{"compound": "AuRb2Se4V", "space_group": "Fddd, orthorhombic", "method": "r2SCAN+rVV10", "rubidium 4p occupation number per atom": 6.0, "occupied Rb 4p band center relative to the valence band maximum [eV]": -10.86, "gold 5d occupation number per atom": 9.5, "occupied Au 5d band center relative to the valence band maximum [eV]": -3.91, "vanadium 3d occupation number per atom": 3.8, "occupied V 3d band center relative to the valence band maximum [eV]": -2.39}
{"compound": "Cu3Pt2Y", "space_group": "P6/mmm, hexagonal", "method": "r²SCAN", "yttrium 4d occupation number per atom": 2.0, "occupied Y 4d band centre relative to EF [eV]": -3.21, "platinum 5d occupation number per atom": 9.2, "occupied Pt 5d band centre relative to EF [eV]": -3.35, "copper 3d occupation number per atom": 9.7, "occupied Cu 3d band centre relative to EF [eV]": -2.91}
{"compound": "Bi2InS6Tl3", "space_group": "C2/m, monoclinic", "method": "r2SCAN+rVV10", "thallium 6s occupation number per atom": 1.9, "occupied Tl 6s band center relative to the valence band maximum [eV]": -4.39, "thallium 6p occupation number per atom": 1.0, "bismuth 6s occupation number per atom": 2.0, "occupied Bi 6s band center relative to the valence band maximum [eV]": -9.93, "bismuth 6p occupation number per atom": 2.1}
{"compound": "B2CaNbO6", "space_group": "R-3, rhombohedral", "method": "r²SCAN", "niobium 4d occupation number per atom": 2.8, "occupied Nb 4d band center relative to the valence band maximum [eV]": -5.11, "boron 2p occupation number per atom": 1.0, "occupied B 2p band center relative to the valence band maximum [eV]": -7.66, "oxygen 2p occupation number per atom": 5.0, "occupied O 2p band center relative to the valence band maximum [eV]": -5.96}